{"formula": "Sn4SiCGe4", "sg": "P1", "case": "at a pressure of 3 GPa", "xc": "PET-OMat-S+D3(BJ) (machine-learned potential)", "volume [A^3/atom]": 22.9}
{"formula": "AlSCl", "sg": "P21/m", "xc": "HSE06+D3(BJ)", "volume [A^3/atom]": 23.3}